alpha-alumina in R-3c, Cu_Al, charge +1, spin 1/2, about C1 symmetry, nucleus: Al with 6 O at 1.84 to 1.96 Å, 2.81 Å from the atom with the most spin by HSE06 hybrid DFT (remark: the isotropic part lacks core polarization) → isotropic ²⁷Al HFCC -7.58 MHz, axial part b of the aluminum-27 hyperfine interaction (A∥ = A_iso + 2b) 0.53 MHz
aluminum nitride (AlN), Al_N, charge +3, spin 1/2, about C1 symmetry, nucleus: Al with 4 N at 1.84 to 1.90 Å, 4.57 Å from the atom with the most spin by HSE06 hybrid DFT (remark: this charge is never the stable one; the isotropic part lacks core polarization) → isotropic ²⁷Al HFCC 16.9 MHz, axial part b of the aluminum-27 hyperfine interaction (A∥ = A_iso + 2b) 1.41 MHz